Within PET-MAD-S 1.6 (machine-learned potential), RaAs₂O₆ (space group P3̄1m, No. 162) is found to have a shear modulus (Hill average) of 54.68 GPa, a Young's modulus (Hill average) of 140.0 GPa, an elastic constant C11 of 225.2 GPa, an elastic constant C12 of 80.46 GPa, an elastic constant C13 of 60.92 GPa and an elastic constant C33 of 136.6 GPa.
Within GGA-PBEsol, ordered Al₁.₅Ga₀.₅SiO₅ (space group Cm, No. 8) is found to have a shear modulus (Hill average) of 110.1 GPa, a Young's modulus (Hill average) of 283.0 GPa, a highest zone-centre vibration of the computed cell of 962.6 cm⁻¹, an energy of mixing from Al2SiO5 and Ga2SiO5 in the Cmcm structure of 4.968 meV/atom, a Poisson's ratio (Hill average) of 0.285 and a longitudinal speed of sound in a polycrystal of 9.559 km/s.
Co₃RhSb₈ (space group P1, No. 1) was studied in PET-OMat-S (machine-learned potential), where its shear modulus (Hill average) equals 54.79 GPa, its Young's modulus (Hill average) equals 138.9 GPa, its highest zone-centre vibration of the computed cell equals 251.3 cm⁻¹, its energy of mixing from RhSb2 and CoSb2 in the P21/c structure equals 3.813 meV/atom, its Poisson's ratio (Hill average) equals 0.268 and its longitudinal speed of sound in a polycrystal equals 4.570 km/s.
Within PET-OMAD-S (machine-learned potential), Sn₃Sb₂As (space group I4/mmm, No. 139) is found to have a shear modulus (Hill average) of 25.86 GPa, a Young's modulus (Hill average) of 67.54 GPa, an elastic constant C11 of 91.51 GPa, an elastic constant C12 of 56.04 GPa, an elastic constant C13 of 26.01 GPa and an elastic constant C33 of 122.5 GPa.
Within SevenNet-l3i5 (machine-learned potential), CsKLi2Cd2O4 (space group Cm) is found to have a shear modulus (Hill average) of 15.23 GPa, a Young's modulus (Hill average) of 40.74 GPa, a highest zone-centre vibration of the computed cell of 476.5 cm⁻¹, an energy of mixing from CsLiCdO2 and KLiCdO2 in the C2/m structure of 9.357 meV/atom, a Poisson's ratio (Hill average) of 0.337 and a longitudinal speed of sound in a polycrystal of 3.696 km/s.
Within DFT-LDA, Li₂SrO₂ (space group P3̄m1, No. 164) is found to have a shear modulus (Hill average) of 59.54 GPa, a Young's modulus (Hill average) of 146.8 GPa, an elastic constant C11 of 150.5 GPa, an elastic constant C12 of 47.07 GPa, an elastic constant C13 of 60.19 GPa and an elastic constant C33 of 199.2 GPa.
Zr₂Pd₄ZnAl (space group P3̄m1, No. 164) was studied in PET-OMat-S (machine-learned potential), where its shear modulus (Hill average) equals 45.23 GPa, its Young's modulus (Hill average) equals 122.5 GPa, its elastic constant C11 equals 208.8 GPa, its elastic constant C12 equals 117.6 GPa, its elastic constant C13 equals 90.83 GPa and its elastic constant C33 equals 238.2 GPa.
ordered Zr₀.₄Ti₀.₆N (space group Immm, No. 71) was studied in PET-OMat-S (machine-learned potential), where its shear modulus (Hill average) equals 133.7 GPa, its Young's modulus (Hill average) equals 340.5 GPa, its Poisson's ratio (Hill average) equals 0.274, its longitudinal speed of sound in a polycrystal equals 8.368 km/s, its transverse speed of sound in a polycrystal equals 4.670 km/s and its elastic Debye temperature equals 701.8 K.
Within MACE-MPA-0 (machine-learned potential), V₄Ru₈GaSi₃ (space group Pmmm, No. 47) is found to have a shear modulus (Hill average) of 115.1 GPa, a Young's modulus (Hill average) of 302.1 GPa, a highest zone-centre vibration of the computed cell of 345.2 cm⁻¹, an energy of mixing from VRu2Ga and VRu2Si in the P42/mmc structure of 1.970 meV/atom, a Poisson's ratio (Hill average) of 0.313 and a longitudinal speed of sound in a polycrystal of 6.783 km/s.
Within r²SCAN, Ir₅Rh₄Co (space group P4/mmm, No. 123) (remark: doubtful) is found to have a shear modulus (Hill average) of 189.3 GPa, a Young's modulus (Hill average) of 473.3 GPa, an elastic constant C11 of 590.2 GPa, an elastic constant C12 of 138.3 GPa, an elastic constant C13 of 222.5 GPa and an elastic constant C33 of 493.4 GPa.
Within PET-OMat-S (machine-learned potential), BeZnTe₂ (space group Cm, No. 8) is found to have a shear modulus (Hill average) of 28.35 GPa, a Young's modulus (Hill average) of 71.24 GPa, a Poisson's ratio (Hill average) of 0.257, a longitudinal speed of sound in a polycrystal of 4.063 km/s, a transverse speed of sound in a polycrystal of 2.325 km/s and an elastic Debye temperature of 259.3 K.
ordered In₀.₇₅Ga₀.₂₅Se₀.₇₅S₀.₂₅ (space group Pmc2₁, No. 26) was studied in rVV10, where its shear modulus (Hill average) equals 13.63 GPa, its Young's modulus (Hill average) equals 35.24 GPa and its Poisson's ratio (Hill average) equals 0.293.
ordered BaPbTa₁.₅Nb₀.₅O₆ (space group I4mm, No. 107) was studied in MACE-MPA-0 (machine-learned potential), where its shear modulus (Hill average) equals 62.30 GPa, its Young's modulus (Hill average) equals 166.3 GPa, its highest zone-centre vibration of the computed cell equals 613.7 cm⁻¹, its energy of mixing from BaPbTa2O6 and BaPbNb2O6 in the P4/mmm structure equals -5.277 meV/atom, its Poisson's ratio (Hill average) equals 0.335 and its longitudinal speed of sound in a polycrystal equals 5.285 km/s.
Within PET-OMAD-S (machine-learned potential), Ca₃Mg₄Sc (space group P4/mmm, No. 123) is found to have a shear modulus (Hill average) of 16.01 GPa, a Young's modulus (Hill average) of 40.71 GPa, an elastic constant C11 of 37.78 GPa, an elastic constant C12 of 25.60 GPa, an elastic constant C13 of 25.42 GPa and an elastic constant C33 of 38.57 GPa.
Within GGA-PBEsol, Ca2ZnNSb (space group P21/m) is found to have a shear modulus (Hill average) of 34.06 GPa, a Young's modulus (Hill average) of 84.93 GPa, a highest zone-centre vibration of the computed cell of 636.0 cm⁻¹, a Poisson's ratio (Hill average) of 0.247, a longitudinal speed of sound in a polycrystal of 4.796 km/s and a transverse speed of sound in a polycrystal of 2.781 km/s.
HfIr₂In (space group I4/mmm, No. 139) was studied in PET-MAD-S 1.6 (machine-learned potential), where its shear modulus (Hill average) equals 102.7 GPa, its Young's modulus (Hill average) equals 264.0 GPa, its elastic constant C11 equals 299.6 GPa, its elastic constant C12 equals 139.0 GPa, its elastic constant C13 equals 156.0 GPa and its elastic constant C33 equals 359.5 GPa.